## Ba₃AlP₃ (Cmce), temperature: 300 K
r2SCAN+rVV10 results
frequency below which phonons contribute 50% of κ_L: 30 cm-1
frequency below which phonons contribute 90% of κ_L: 74 cm-1

## TaMnIrAl (F-43m), at 300 K
DFT-r2SCAN results
frequency below which phonons contribute 50% of κ_L: 87 cm-1
frequency below which phonons contribute 90% of κ_L: 141 cm-1

## Gd₂Ge₂O₇ (P4₁2₁2), temperature: 600 K
DFT-r2SCAN results
frequency below which phonons contribute 50% of κ_L: 53 cm-1
frequency below which phonons contribute 90% of κ_L: 115 cm-1

## MnP₂S₆ (C2), temperature: 600 K
r2SCAN+rVV10 results
frequency below which phonons contribute 50% of κ_L: 55 cm-1
frequency below which phonons contribute 90% of κ_L: 121 cm-1